Computed values

Q: What does HSE06 give for ScGe2TaO8 [I-4]?
A: The calculated electronic band gap is 5.15 eV.

Task: estimate the GW (G0W0@PBEsol) result for tetragonal calcium magnesium fluoride CaMgF4 [P4/mmm].
Answer: calculated electronic band gap 9.75 eV